DFT results

crystal & symmetry & system & method & remark & result \\
\hline
trigonal PdCuInBi & P3m1 & - & DFT (PBEsol) & - & density of states within about 0.4 eV of the Fermi level 0.384 states/eV per atom \\
tetragonal CdHgO$_2$ & P4/nmm & 2:2 superlattice & DFT (PBEsol) & doubtful & density of states within about 0.4 eV of the Fermi level 0.121 states/eV per atom \\
HfZr & P-6m2 & 1 + 1 superlattice & DFT (PBEsol) & - & density of states within about 0.4 eV of the Fermi level 1.020 states/eV per atom \\
rhombohedral InBNAs & R3m & - & r2SCAN meta-GGA & - & density of states within about 0.4 eV of the Fermi level 0.030 states/eV per atom \\
trigonal CoZnOSe & P3m1 & - & LDA+U & doubtful: the average over energy may be far from the value at the Fermi level itself, and can even change the other way & density of states within about 0.4 eV of the Fermi level 0.232 states/eV per atom \\
Cr & Im-3m & - & DFT (PBEsol) & - & density of states within about 0.4 eV of the Fermi level 0.740 states/eV per atom; Drude plasma energy (mean over directions) 7.357 eV; resistivity times mean free path, ρλ (mean over directions) 5.707 10⁻¹⁶ Ω m² \\
rutile VO$_2$ & P4$_2$/mnm & - & DFT (PBE) & - & density of states within about 0.4 eV of the Fermi level 0.523 states/eV per atom; spin polarisation near the Fermi level 78.76 %; largest spin moment on one atom 0.910 μB \\
IrPtCo2Si4 & Pm & 1 + 1 superlattice & DFT (PBE) & - & density of states within about 0.4 eV of the Fermi level 0.347 states/eV per atom \\
TiTaSiGe & Pmm2 & - & DFT-LDA & - & density of states within about 0.4 eV of the Fermi level 0.527 states/eV per atom \\
orthorhombic Co$_2$NiPtGe$_2$Si$_2$ & Pmm2 & 1:1 superlattice & PW91 & doubtful & density of states within about 0.4 eV of the Fermi level 0.473 states/eV per atom; spin polarisation near the Fermi level -21.87 % \\
Be2YNbSi2 & P-3m1 & - & DFT (PBE) & - & density of states within about 0.4 eV of the Fermi level 0.242 states/eV per atom \\
orthorhombic Ba$_3$SrBiSb & Imm2 & 1:1 superlattice & r2SCAN meta-GGA & - & density of states within about 0.4 eV of the Fermi level 0.445 states/eV per atom \\
orthorhombic PdAuSn$_8$ & C222 & - & DFT (PBEsol) & - & density of states within about 0.4 eV of the Fermi level 0.394 states/eV per atom \\
trigonal Y$_2$Au$_2$SnGe & P3m1 & 1:1 superlattice & DFT (PBEsol) & doubtful & density of states within about 0.4 eV of the Fermi level 0.186 states/eV per atom \\
trigonal Ta$_2$TiWC$_2$N$_2$ & P3m1 & 2:2 superlattice & r2SCAN meta-GGA & - & density of states within about 0.4 eV of the Fermi level 0.377 states/eV per atom \\
MnCuCdAl & P4mm & - & DFT-LDA & - & density of states within about 0.4 eV of the Fermi level 0.452 states/eV per atom; spin polarisation near the Fermi level -15.83 %; largest spin moment on one atom 2.475 μB \\